DFT results

[HSE06] monoclinic Li5BiSi2O8 (C2): calculated least direct gap = 3.97 eV, calculated band gap with spin-orbit coupling = 3.21 eV, calculated least direct gap with spin-orbit coupling = 3.43 eV
[HSE06] hexagonal SrAs (P-6m2): calculated least direct gap = 1.40 eV, calculated band gap with spin-orbit coupling = 0.43 eV
[r2SCAN] orthorhombic Ta2Ni3Se8 (Pbam): calculated least direct gap = 0.58 eV, calculated band gap with spin-orbit coupling = 0.56 eV
[HSE06] monoclinic Rb2Li2RhO4 (C2/m): calculated least direct gap = 1.67 eV
[r2SCAN] monoclinic AgBSe2 (P21): calculated least direct gap = 1.46 eV
[HSE06] trigonal BaGaGeH (P3m1): calculated least direct gap = 0.87 eV, calculated band gap with spin-orbit coupling = 0.80 eV
[HSE06] monoclinic TlSr2TaO6 (P21/c): calculated least direct gap = 4.14 eV, calculated band gap with spin-orbit coupling = 3.71 eV, calculated least direct gap with spin-orbit coupling = 4.14 eV
[HSE06] trigonal NaTlPbCl6 (P-31c): calculated least direct gap = 3.15 eV, calculated band gap with spin-orbit coupling = 3.07 eV, calculated least direct gap with spin-orbit coupling = 3.14 eV
[HSE06] Cu2P7 (C2/m): calculated least direct gap = 1.28 eV, calculated band gap with spin-orbit coupling = 1.27 eV
[HSE06] tetragonal zinc cadmium selenocyanate (I-4): calculated least direct gap = 4.44 eV, calculated band gap with spin-orbit coupling = 4.17 eV
[HSE06] trigonal Cs3PbMn2Br9 (P-3m1): calculated least direct gap = 4.01 eV, calculated band gap with spin-orbit coupling = 3.11 eV
[r2SCAN+rVV10] orthorhombic Sr2ZnBi2 (Pbcm): calculated least direct gap = 0.55 eV, calculated band gap with spin-orbit coupling = 0.07 eV